orthorhombic HfO₂ (hafnium oxide) in Pca2₁, #29, yttrium on the hafnium site paired with tantalum on the hafnium site / HSE06 (remark: some electrons of Ta_Hf–Y_Hf(-4) may be the host's own; some electrons of Ta_Hf(-3) may be the host's own) / binding energy (positive if they attract) (Ta_Hf(-3) + Y_Hf(-1) → Ta_Hf–Y_Hf(-4)) -0.25 eV